Computed values

Ni3WO6 (#148) was studied in r²SCAN+U, where its net magnetic moment μ equals 0.00 μB/atom.